Simulation summary

HfGeO4 [Cmmm, orthorhombic] by PBE -> length of lattice vector b 6.700 Å, c-axis lattice parameter 3.073 Å, calculated density 7.743 g/cm^3, average nearest-neighbour interatomic distance 1.959 Å, avg. distance from Hf to its 6 NNs 2.074 Å
Ta2NbVO10 [Pm, monoclinic] by r2SCAN -> length of lattice vector b 3.722 Å, c-axis lattice parameter 7.196 Å, lattice parameter β (conventional cell) 92.59 degrees, avg. distance from Nb to its 6 NNs 2.010 Å
Ag3Au3In2 [Pmm2] by PBEsol (remark: doubtful) -> length of lattice vector b 9.251 Å, c-axis lattice parameter 5.188 Å
BeHg3Zn2S6 [Cm], I substituting for S (site 5 of 6), 8.33% I by r2SCAN -> length of lattice vector b 4.101 Å, c-axis lattice parameter 7.020 Å, avg. dopant–NN distance (4 neighbors) 2.908 Å, relative variation of the volume per atom 7.484 %
TiSi2O6 [C222, orthorhombic], Sb on the Si site, 25% Sb by LDA (remark: doubtful) -> length of lattice vector b 9.540 Å, avg. dopant–NN distance (4 neighbors) 1.963 Å, relative variation of the volume per atom 9.046 %
TiWO5 [Pmn21, orthorhombic], F on the O site (next to 1 Ti and 1 W), 10% F by r2SCAN (remark: doubtful) -> length of lattice vector b 3.764 Å, relative variation of the volume per atom -0.316 %
Au2Pb [C2/m], Ag substituting for Au (6-fold site), under +2.4% of biaxial strain in the (110) plane, 1 in 24 by PBEsol -> length of lattice vector b 5.759 Å
CdTe [C2], under -1.5% of biaxial strain in the (10-10) plane by PBE -> length of lattice vector b 4.535 Å, c-axis lattice parameter 10.28 Å
Ir4GeSi3 [Pmc21] by PBEsol -> length of lattice vector b 12.51 Å, c-axis lattice parameter 5.544 Å
HgSO4 [Pmn21], In substituting for Hg, 25% In by PBEsol -> length of lattice vector b 4.873 Å, c-axis lattice parameter 4.909 Å, avg. dopant–NN distance (4 neighbors) 2.146 Å, relative variation of the volume per atom 3.273 %
SnGeSeTe [Pmn21, orthorhombic], Bi on the Sn site, under -3% of biaxial strain in the (010) plane (on the ordered crystal's own axes), 25% Bi by rev-vdW-DF2 (remark: doubtful) -> length of lattice vector b 11.90 Å